DFT results

Formula, Symmetry, Method, Remark, ω_max(Γ) [1/cm]
scandium titanium nitride Sc₂TiN₂, R3̄m, PBEsol, without LO-TO splitting, 566
ZnSc2O, R3m, HSE06, without LO-TO splitting, 414